First-principles data

At the r²SCAN on HSE06 geometries level, Hᵢ-N_O in theta-Al₂O₃ (charge +1, spin 1/2, on the O site with 3 Al at a mean 1.79 Å, about C1 symmetry, nucleus: O with 3 Al at 1.75 to 1.88 Å, 2.84 Å from the atom with the most spin) (remark: this charge is never the stable one) shows an e²qQ/h for ¹⁷O of 2.82 MHz and a site spin magnetisation (Voronoi-cell integration) of 0.013 electrons.
According to HSE06 on r²SCAN geometries, a Ga atom (bonded to 4 O; 3.67 Å from the defect) at an O vacancy (charge +2; the missing O was bonded to 1 Ga and 3 Zn; nearest metals Zn at 2.2 Å, Ga at 2.3 Å, Zn at 2.5 Å, Zn at 2.6 Å and Ga at 3.1 Å) in amorphous multicomponent oxide with In, Ga and Zn cations in a mole ratio of 1:3:6 (remark: such values missed their lab check; a learned potential made the glass; includes a lasting rearrangement of the glass) has a nuclear quadrupole coupling constant C_Q of ⁷¹Ga of 12.8 MHz.
At the HSE06 on r²SCAN+rVV10 geometries level, zb-Al₀.₇₅Sc₀.₂₅N:Mg,Zr with Mg on 8.33% and Zr on 8.33% of cation sites (stress-free, one quasi-random Al28Sc12Zr4Mg4N48 cell) (remark: not checked against measurements) shows a relative energy with respect to the wurtzite phase of 125.1 meV per formula unit.
At the PBEsol on HSE06 geometries level, N_O-N_O in m-ZrO₂ (charge -1, spin 1/2, on the O site with 4 Zr at a mean 2.21 Å and the O site with 4 Zr at a mean 2.21 Å, about Ci symmetry, nucleus: O with 3 Zr at 2.04 to 2.13 Å, 2.97 Å from the atom with the most spin, mean of 2 alike) (remark: this charge is never the stable one) shows a ¹⁷O A_iso of -2.75 MHz, an A_dip(¹⁷O) (A∥ = A_iso + 2A_dip) of -1.53 MHz, an e²qQ/h for ¹⁷O of -0.43 MHz and a site spin magnetisation (Voronoi-cell integration) of 0.008 electrons.
According to DFT (r2SCAN), WSi₂ (I4/mmm, #139) (C11b structure, in biaxial tension in (001), equal strains in the plane, free along its normal) (remark: past the first instability in r2SCAN) has a frequency of the softest non-translational phonon mode in a small supercell under 12% biaxial strain (negative values denote imaginary modes) of -0.45 THz.
At the r²SCAN on HSE06 geometries level, N_O-Ga_In in cubic In₂O₃ (charge 0, spin 1/2, on the In site with 6 O at a mean 2.19 Å, about C1 symmetry, nucleus: In with 5 O at 2.10 to 2.22 Å and 1 N at 2.49 Å, 2.49 Å from the atom with the most spin) shows a quadrupolar coupling constant CQ of ¹¹⁵In of -121 MHz and a site spin magnetisation (Voronoi-cell integration) of 0.011 electrons.
At the HSE06-D3(BJ)//r²SCAN+rVV10 level, the reaction O-SiCl3* + H2O2 → O-SiCl2(OOH)* + HCl (co-reactant's ligand exchange; following O-H* + SiCl4 → O-SiCl3* + HCl; the grafted Si is bonded to one O of the surface) on hydroxylated α-cristobalite SiO₂(101) (single silanols, 4.9 OH/nm²) (1.63 nm² cell) shows an E_LUMO of the reacted slab vs. vacuum (any gas-phase product removed) of -1.56 eV.
According to hybrid DFT (HSE06), a Feᵢ center in GaAs (charge +1, spin 3/2, about C3v symmetry, nucleus: As with 4 Ga at 2.47 to 2.49 Å and 1 Fe at 2.88 Å, 2.88 Å from the atom with the most spin, mean of 3 alike) (remark: the isotropic part lacks core polarization; in a test radical the isotropic part was over 25% off the all-electron value) has a ⁷⁵As principal hyperfine coupling constant of smallest magnitude of 20.2 MHz, a principal HFCC A(⁷⁵As), intermediate in magnitude of 24.1 MHz and an arsenic-75 hyperfine tensor eigenvalue with the largest absolute value of 25.3 MHz.
According to r²SCAN+rVV10, the removal of one surface atom as NH3(g) on initially clean β-Si₃N₄(101̄0) with 9.1 H/nm² adsorbed (1.32 nm² cell) (remark: not checked against measurements; a rebuilt layer, which a real surface needn't reach; an upper bound) has a lowest-energy removal cost among the sites examined, any ligands taken off the surface of 6.61 eV.
At the binary-encounter-Bethe (BEB) theory on Hartree-Fock orbitals with an ωB97M-V threshold level, gaseous CHFI (name: fluoroiodomethyl radical) (remark: this method missed its lab check) shows a peak electron-impact total ionization cross section (TICS) of 7.83 Å².
According to r²SCAN molecular dynamics, the recoil ejection of Ru from the surface of bare Ru(10-10) (kick along the outward normal to the Ru atom, which has 8 Ru-Ru bonds to the surface and is outermost, 0.92 nm² cell at 0 K) (remark: this method missed its lab check on differences between elements' cohesive energies; r2SCAN probably overstates the slab's magnetism) has a threshold recoil energy of 7.97 eV and a recoil threshold energy normalised by the frozen-atom removal energy of 1.04.
According to HSE06 on r²SCAN geometries, an O atom (bonded to 2 In and 2 Zn; 3.10 Å from the defect) at an O vacancy holding one H (charge +1; as H on metal; the missing O was bonded to 1 Ga and 3 Zn; nearest metals Zn at 1.8 Å, Zn at 2.0 Å, Zn at 2.3 Å, Ga at 2.9 Å and Zn at 3.4 Å) in amorphous multicomponent oxide with In, Ga and Zn cations in a mole ratio of 2:1:3 (remark: such values missed their lab check; a learned potential made the glass) has a ¹⁷O NMR quadrupolar coupling parameter C_Q of 3.24 MHz.
At the hybrid DFT (HSE06) level, Ti on Ga's site with added H near the interface of amorphous Al2O3 on β-Ga2O3(-201) (2.3 Å into the β-Ga2O3 from interface 1) (remark: one site in one model; its depth differs with its charge; not checked against measurements) shows a binding energy (positive if bound) relative to interstitial H 4.3 Å into the β-Ga2O3 (Fermi level at the VBM of β-Ga2O3) of -0.05 eV, a binding energy (positive if bound) relative to interstitial H 4.3 Å into the β-Ga2O3 (Fermi level at mid-gap of β-Ga2O3) of -0.05 eV and a binding energy (positive if bound) relative to interstitial H 4.3 Å into the β-Ga2O3 (Fermi level at the CBM of β-Ga2O3) of 0.13 eV.
According to CCSD(T)//ωB97X-D3(BJ), the protolytic elimination of HI from TiI₄ + HBr to form TiBrI₃ in the gas phase (remark: the same calculation in ωB97M-V missed its lab check on transition metals' reaction enthalpies) has a heat of reaction ΔH at 298 K of -6.3 kJ/mol.
According to PBEsol on r²SCAN geometries, Fe migration by the vacancy mechanism in MoC (P-6m2) (on Mo's site, paired with a vacancy of Mo) has a magnetic moment of Fe at the transition state of 0 Bohr magnetons.
At the RPBE//rev-vdW-DF2 level, CoCl₂(ads) → CoCl(ads) + Cl(ads) on CoSi₂(111) (Si termination, I precoverage 6.3 nm⁻²) (1.12 nm² cell) (remark: the layer has a lower arrangement that the search missed; the saddle has no imaginary mode on a rigid slab; counts from the reactant's rearranged layer; the top may be too high, as its layer is in a higher form than the reactant's) shows a reverse activation energy relative to the separately adsorbed products of 1.45 eV, a transition-state level on the energy profile, with the gas-phase reactant as zero of 0.06 eV and an ETS(covered) − ETS(clean), both relative to the gas phase of 2.12 eV.
According to HISS + transition-state theory with a kT/h prefactor, a regular O atom near the interface of SiO2 on Si(110) (0.6 Å into the amorphous SiO2 from interface 2, total charge +1, reaction: H in a bond of the channel → H on the interface's O) (remark: one path at one site in one model; may include a change elsewhere in the stack; not checked against measurements) has a log10(k_forward [s⁻¹]), ZPE included, at 125 °C of -5.7, a log10(k_forward [s⁻¹]), ZPE included, at 400 °C of 2.2, a log10 of the ZPE-corrected reverse rate constant in s⁻¹ at 125 °C of -2.9 and a log10 of the ZPE-corrected reverse rate constant in s⁻¹ at 400 °C of 3.8.
At the HSE06 ΔSCF on r²SCAN geometries level, a Ga atom (with a share of the trapped electrons; neighbours O at 1.87, 1.94 and 1.99 Å; nearest metal Ga at 2.57 Å; 1.54 Å from the defect) at an O vacancy (charge 0; the missing O was bonded to 1 In and 2 Ga; nearest metals Ga at 1.4 Å, Ga at 1.5 Å, In at 3.3 Å, In at 3.4 Å and Ga at 3.5 Å) in amorphous multicomponent oxide with In, Ga and Zn cations in a mole ratio of 1:2:1 (remark: not checked against measurements; a learned potential made the glass; includes a lasting rearrangement of the glass) shows a core-electron binding energy shift ΔCEBE of Ga 2p from the Ga mean in the defect-free film of -0.34 eV.
At the DFT (r2SCAN) level, the 11 O atoms (those within 4 Å of the defect) at an O vacancy holding one H (charge -1; as H on metal; the missing O was bonded to 2 In and 2 Ga; nearest metals Ga at 1.7 Å, Ga at 1.9 Å, In at 2.9 Å, In at 3.4 Å and In at 3.4 Å) in amorphous multicomponent oxide with In, Ga and Zn cations in a mole ratio of 3:2:1 (remark: not checked against measurements; a learned potential made the glass; it may ionize in a larger cell; metals trap two of the electrons, and in HSE06 such forms are almost never as stable as charge +1; includes a lasting rearrangement of the glass; without the cell's charged background, about 0.2 eV higher per unit of positive charge) shows an average defect-induced change in the initial-state O 1s binding energy of the same atoms of 0.29 eV.
At the hybrid DFT (HSE06) level, Tc substituting for Ga in monoclinic Ga2O3 (charge +3, spin 1/2, on the Ga site with 4 O at a mean 1.84 Å, about Cs symmetry, nucleus: Ga with 6 O at 1.91 to 2.20 Å, 3.49 Å from the atom with the most spin, mean of 2 alike) (remark: the isotropic part lacks core polarization) shows an A_iso(⁶⁹Ga) of 2.16 MHz and a ⁶⁹Ga anisotropic hyperfine parameter b (A∥ = a + 2b) of 0.45 MHz.
According to rev-vdW-DF2, PF₂ adspecies on the Al termination of NiAl(100) (remark: this method missed its lab check; an adsorbate has partly split) has a formation energy referenced to gas-phase HF, PH₃ and H₂ of -3.34 eV.
At the BEEF-vdW on rev-vdW-DF2 geometries level, an ordered monolayer of the thiol C12H26S (R-SH → RS* + ½ H2, R = dodecyl) on bare θ-TaN(0001), ending in Ta (remark: this kind of calculation missed its lab check) shows a coverage Γ of lowest E per molecule (tested at 3.84, 4.48 and 5.38) of 3.84 molecules/nm².
At the DFT (r2SCAN) level, Y migration by the vacancy mechanism in NiSi2 (Fm-3m) (on Ni's site, paired with a vacancy of Ni) (remark: not checked against measurements; the host rearranges differently round the pair and the lone vacancy; in the lowest pair an atom of Si has filled the Ni vacancy and left its own site empty) shows a solute–vacancy binding energy (positive = attractive) of 2.93 eV.
At the hybrid DFT (HSE06) level, polar orthorhombic ZrO₂ (space group Pca2_1) with 6.25% of the cations replaced by Ca and 12.5% by Nb (stress-free, one quasi-random Zr26Nb4Ca2O64 cell) shows an average clamped static dielectric constant of 28.4, a κ along the long axis a (static, fixed strain) of 22.5, a constant-strain static dielectric constant, b-axis component of 32.7 and a static dielectric constant parallel to the polarization axis c at constant strain of 30.2.
At the rev-vdW-DF2 level, dissociation of adsorbed N₂H₄ into 2 adsorbed NH₂ on Ir(111) at a Cl precoverage of 7.8 nm⁻² (1.03 nm² cell) (remark: this method missed its lab check on clean surfaces' barriers; the search may have missed a lower arrangement of the layer; the saddle is mainly another motion than the bond's breaking) shows an ETS(covered) − ETS(clean), both relative to the gas phase of 0.37 eV.
According to hybrid DFT (HSE06), Cr on Ti's site in rutile TiO2 (P42/mnm) (charge -1, spin 3/2, about D2h symmetry, nucleus: Ti with 6 O at 1.93 to 2.02 Å, 3.54 Å from the atom with the most spin, mean of 4 alike) (remark: hardly checked against measurements for such a metal) has a ⁴⁷Ti Fermi contact term a_iso of -0.43 MHz and a ⁴⁷Ti anisotropic hyperfine coupling b (A∥ = a + 2b) of -0.15 MHz.
At the DFT (r2SCAN) level, amorphous LaAlO₃ with one added Rh atom (charge 0, mean over cells) (remark: not checked against measurements; a learned potential made the glass) shows an Em for migration 10 Å away from the lowest-energy site of 1.72 eV.
At the r²SCAN+rVV10 on rev-vdW-DF2 geometries level, an ordered monolayer of the alkyne C6H10 (R-C≡CH → RCC* + ½ H2, R = butyl) on clean RuAl(110) surface (5.32 molecules per nm², 2 per cell) (remark: this kind of calculation missed its lab check; r2SCAN+rVV10's magnetism here may be an artefact; such changes were mostly too negative) shows a change in work function after coating (Δφ) of -1.36 eV.
According to rev-vdW-DF2, the reaction Rh(EtCp)(cod)* → Rh(cod)* + (EtCp)* on Rh(111) precovered with 5.7 CO per nm² (1.57 nm² cell, cod: 1,5-cyclooctadiene) (remark: this method missed its lab check on clean surfaces' barriers; the clean surface's value is doubtful; the saddle is mainly another motion than the bond's breaking) has an ETS(covered) − ETS(clean), both relative to the gas phase of -1.37 eV.
At the hybrid DFT (HSE06) level, an interstitial H atom near the interface of Al₀.₅Ga₀.₅N strained in-plane to GaN(0001) (2.7 Å into the GaN from interface 1, the Ga face, (0001), of GaN against Al0.5Ga0.5N, bonded to 1 N at charge +1, bonded to 3 Ga at charge -1) (remark: one site in one model; a metastable level; this method missed its lab check) shows a (0/-1) charge transition level above the VBM of GaN of 2.02 eV, a (0/-1) charge transition level below the CBM of GaN of 1.19 eV, a (0/-1) charge transition level above the VBM of Al₀.₅Ga₀.₅N of 2.43 eV and a (0/-1) charge transition level below the CBM of Al₀.₅Ga₀.₅N of 1.72 eV.
According to HSE06 ΔSCF on r²SCAN+rVV10 geometries, a surface Hf atom (bonded to 6 O, and to F of the adsorbate; 1.1 Å below the adsorbate-free surface's top heavy atom) beside reacted ClF3 (split into ClF2 (on Hf and O) and F (on Hf)) on HfO₂(001) (monoclinic, hydroxylated, bridging OH at 7.6 nm⁻²) (coverage 0.95 per nm²) (remark: its lab check passed, but had no case like this; its calibration, in a metal, may not carry over; other products may be lower; less sure for a transition metal in a compound) has a Hf 4f7/2 core ionization energy (relative to the vacuum level of the surface with no adsorbate, calibrated using one experimental peak) of 22.10 eV.
According to r²SCAN+rVV10, polar Pca2₁ Hf₀.₅Zr₀.₅O₂ containing Ba on 3.12% of cation sites together with compensating O-site vacancies on 1.56% of O sites ((001) film at +3% biaxial strain, one quasi-random Zr16Hf15BaO63 cell, uniform polarization reversal with oxygen crossing the cation planes, through Pbcm) has a volume per cation at the transition state of 34.07 Å^3 and a calculated E_gap (at the transition state) of 3.38 eV.